With PET-OMAD-S (machine-learned potential), we obtain for Cs3NbO4 (Imm2) (+0.75% biaxial strain in the (001) plane) an energy relative to the unstrained cell of 0.382 meV/atom and a mean in-plane stress, positive in tension of 0.314 GPa.
With DFT-HSE06, we obtain for BiInAs₂ (R3m) a density of states within about 0.2 eV of the Fermi level of 0.403 states/eV per atom and a mean Fermi velocity of 6.549 10⁵ m/s.